The model's only Ta atom bonded to five N, one O and one Ta in the electrode in a stack of TaN(001)/a-Al2O3/TaN(001) stack with 4.8 extra O atoms per nm² was studied in PBEsol on r2SCAN geometries (remark: atoms' shifts narrowly missed their lab check; one small model of the interface; the stack has a lower, rebuilt form), where its initial-state Ta 4f CLS vs. the electrode-interior average equals -0.18 eV.